First-principles data

Within r2SCAN, orthorhombic Ag4 Au4 Pd3 (space group Immm) is found to have a volume per atom of 16.6 Å³/atom.